{"formula": "PtNiAl2", "sg": "Fm-3m", "xc": "SevenNet-0 (machine-learned potential)", "ΔE_f [eV atom⁻¹]": -0.8}
{"formula": "TiPdCuIn", "sg": "F-43m", "xc": "GGA-PBEsol", "density of states N(E) averaged over approximately E_F ± 0.2 eV [states/eV per atom]": 0.505, "mean Fermi speed [10⁵ m/s]": 3.331, "Voigt–Reuss–Hill shear modulus [GPa]": 36.31, "VRH Young's modulus [GPa]": 100.8, "elastic constant C11 [GPa]": 162.6, "elastic constant C12 [GPa]": 143.9}
{"formula": "SbO2At", "sg": "Cmcm", "case": "+1% biaxial strain in the (001) plane", "xc": "r2SCAN+D3(BJ)", "volume [Å3/atom]": 20}
{"formula": "BClBrI", "sg": "P21/m", "xc": "PET-OMat-S+D3(BJ) (machine-learned potential)", "bulk modulus B [GPa]": 6}